* orthorhombic GaZnAg2 in Imm2: DFT-r2SCAN (remark: metallic, and in good metals electrons carry most of the heat) Pugh ratio (K/G) 2.62, P-wave velocity VP 4.03 km/s, shear sound velocity 2.02 km/s, average acoustic velocity 2.27 km/s, Debye temperature 267 K, minimum lattice contribution to the thermal conductivity 0.70 W/(m K)
* monoclinic Bi5La6Se in C2/m: r²SCAN+rVV10 (remark: metallic, and in good metals electrons carry most of the heat) Pugh ratio (K/G) 1.75, P-wave velocity VP 3.57 km/s, shear sound velocity 2.03 km/s, average acoustic velocity 2.26 km/s, Debye temperature 206 K, minimum lattice contribution to the thermal conductivity 0.40 W/(m K)
* triclinic WTmO4Br in P-1: DFT-r2SCAN Pugh ratio (K/G) 2.28, P-wave velocity VP 3.86 km/s, shear sound velocity 2.03 km/s, average acoustic velocity 2.27 km/s, Debye temperature 261 K, minimum lattice contribution to the thermal conductivity 0.66 W/(m K)
* monoclinic PdH2S4O14 in P2_1/c: r²SCAN+rVV10 Pugh ratio (K/G) 1.80, P-wave velocity VP 3.80 km/s, shear sound velocity 2.15 km/s, average acoustic velocity 2.39 km/s, Debye temperature 310 K, minimum lattice contribution to the thermal conductivity 0.86 W/(m K)
* trigonal Ta2SnBa3O9 in P-3m1: DFT-r2SCAN Pugh ratio (K/G) 2.52, P-wave velocity VP 4.85 km/s, shear sound velocity 2.47 km/s, average acoustic velocity 2.77 km/s, Debye temperature 331 K, minimum lattice contribution to the thermal conductivity 0.88 W/(m K)
* Mg4Ir2SnSi in P-6m2: DFT-r2SCAN (remark: metallic, and in good metals electrons carry most of the heat) Pugh ratio (K/G) 1.93, P-wave velocity VP 5.06 km/s, shear sound velocity 2.80 km/s, average acoustic velocity 3.12 km/s, Debye temperature 355 K, minimum lattice contribution to the thermal conductivity 0.86 W/(m K)
* tetragonal In4Pd5Ti in P4/mmm: DFT-r2SCAN (remark: metallic, and in good metals electrons carry most of the heat) Pugh ratio (K/G) 3.40, P-wave velocity VP 4.36 km/s, shear sound velocity 2.00 km/s, average acoustic velocity 2.26 km/s, Debye temperature 261 K, minimum lattice contribution to the thermal conductivity 0.70 W/(m K)
* tetragonal PtZr2 in I4/mcm: DFT-r2SCAN (remark: metallic, and in good metals electrons carry most of the heat) Pugh ratio (K/G) 5.57, P-wave velocity VP 4.22 km/s, shear sound velocity 1.61 km/s, average acoustic velocity 1.82 km/s, Debye temperature 199 K, minimum lattice contribution to the thermal conductivity 0.56 W/(m K)
* CsTb2Ag3Se5 in Cmcm: r²SCAN+rVV10 Pugh ratio (K/G) 2.10, P-wave velocity VP 3.44 km/s, shear sound velocity 1.86 km/s, average acoustic velocity 2.07 km/s, Debye temperature 208 K, minimum lattice contribution to the thermal conductivity 0.45 W/(m K)
* tetragonal InPt7As2 in I4/mmm: DFT-r2SCAN (remark: metallic, and in good metals electrons carry most of the heat) Pugh ratio (K/G) 3.39, P-wave velocity VP 4.12 km/s, shear sound velocity 1.90 km/s, average acoustic velocity 2.14 km/s, Debye temperature 249 K, minimum lattice contribution to the thermal conductivity 0.67 W/(m K)
* trigonal TaSnCrO6 in P-31c: r²SCAN+U Pugh ratio (K/G) 1.86, P-wave velocity VP 6.78 km/s, shear sound velocity 3.79 km/s, average acoustic velocity 4.22 km/s, Debye temperature 563 K, minimum lattice contribution to the thermal conductivity 1.6 W/(m K)
* rhombohedral TmTlS2 in R-3m: r²SCAN+rVV10 Pugh ratio (K/G) 1.73, P-wave velocity VP 3.67 km/s, shear sound velocity 2.10 km/s, average acoustic velocity 2.33 km/s, Debye temperature 238 K, minimum lattice contribution to the thermal conductivity 0.51 W/(m K)
* cubic In2Ge2O7: DFT-r2SCAN Pugh ratio (K/G) 2.34, P-wave velocity VP 7.16 km/s, shear sound velocity 3.74 km/s, average acoustic velocity 4.18 km/s, Debye temperature 568 K, minimum lattice contribution to the thermal conductivity 1.7 W/(m K)
* Sr3Pd3Al8 in Immm: DFT-r2SCAN (remark: metallic, and in good metals electrons carry most of the heat) Pugh ratio (K/G) 1.32, P-wave velocity VP 4.74 km/s, shear sound velocity 2.91 km/s, average acoustic velocity 3.21 km/s, Debye temperature 345 K, minimum lattice contribution to the thermal conductivity 0.76 W/(m K)
* tetragonal ZnSb2O4 in P4_2/mbc: DFT-r2SCAN Pugh ratio (K/G) 2.94, P-wave velocity VP 3.71 km/s, shear sound velocity 1.79 km/s, average acoustic velocity 2.01 km/s, Debye temperature 240 K, minimum lattice contribution to the thermal conductivity 0.65 W/(m K)
* La2Ir4Ga3Al in P-4m2: DFT-r2SCAN (remark: metallic, and in good metals electrons carry most of the heat) Pugh ratio (K/G) 3.32, P-wave velocity VP 4.22 km/s, shear sound velocity 1.96 km/s, average acoustic velocity 2.20 km/s, Debye temperature 246 K, minimum lattice contribution to the thermal conductivity 0.64 W/(m K)